1. Ti4CoAu3 [P4/mmm]: r2SCAN meta-GGA E_f -0.42 eV/atom
2. Na3CrCl6 [P-31c, #163]: r2SCAN+rVV10 (remark: doubtful: it includes the strain energy of another functional's geometry) E_f -1.91 eV/atom [measured: formation enthalpy = -415.7 kcal/mol, or -1.803 eV/atom]
3. Cd2ZnGe2O7 [P-421m]: MACE-MPA-0 (machine-learned potential) E_f -1.53 eV/atom
4. Nb4TaC5 [I4/m, #87]: HSE06 hybrid DFT (remark: doubtful: it includes the strain energy of another functional's geometry) E_f -0.70 eV/atom
5. Hf3Zr3PtLi [R3]: optPBE-vdW E_f -0.12 eV/atom
6. Ti3Cu2Al4 [C2/m, #12]: HSE06 hybrid DFT (remark: doubtful: it includes the strain energy of another functional's geometry) E_f -0.37 eV/atom
7. Mg4Pd2GaAl [P-62m]: MS-B86bl (remark: doubtful: it includes the strain energy of another functional's geometry) E_f -0.53 eV/atom
8. PbCu3InS4 [Ama2]: AM05 (remark: doubtful: it includes the strain energy of another functional's geometry) E_f -0.30 eV/atom
9. Cs3ReO4 [I-42m]: HSE06 hybrid DFT E_f -1.60 eV/atom
10. La2BiAlO6 [I4/m, #87]: r2SCAN meta-GGA E_f -2.90 eV/atom
11. C6H12N2O8 [P-1, #2]: MS1 (remark: doubtful: it includes the strain energy of another functional's geometry) E_f -0.73 eV/atom
12. V4GaPb [P4/mmm, #123]: MS0 (remark: doubtful: it includes the strain energy of another functional's geometry) E_f -0.05 eV/atom
13. PdCu2Sn4 [R-3m, #166]: PET-OMat-S (machine-learned potential) E_f -0.14 eV/atom
14. CaGaPb [P63/mmc, #194]: optB88-vdW (remark: doubtful: it includes the strain energy of another functional's geometry) E_f -0.44 eV/atom
15. Pd7LiCu4 [Pmm2, #25]: r2SCAN meta-GGA (remark: doubtful: it includes the strain energy of another functional's geometry) E_f -0.14 eV/atom
16. ZrSn3Se8 [P-3m1, #164]: r2SCAN+rVV10 (remark: doubtful: it includes the strain energy of another functional's geometry) E_f -0.67 eV/atom
17. Sn3Pt2S7Se3 [P3m1, #156]: PET-MAD-S 1.6+D3(BJ) (machine-learned potential) E_f -0.52 eV/atom
18. TiCrAlC [P-3m1, #164]: rSCAN (remark: doubtful: it includes the strain energy of another functional's geometry) E_f -0.44 eV/atom
19. C10H9IN2O [P-1, #2]: r2SCAN+D4 (remark: doubtful: it includes the strain energy of another functional's geometry) E_f -0.12 eV/atom
20. SrNiCuSi [R3m, #160]: SevenNet-l3i5 (machine-learned potential) E_f -0.41 eV/atom
21. FeHf2Ga2 [P4/mbm, #127]: PET-OMat-S (machine-learned potential) E_f -0.35 eV/atom
22. Ba2SrNb3O9 [Cmmm, #65]: DFT (PBEsol) E_f -3.00 eV/atom
23. A15 V3Pd: DFT-LDA E_f -0.16 eV/atom
24. RuAu4Cu3 [Pmmm, #47]: HSE06 hybrid DFT E_f 0.11 eV/atom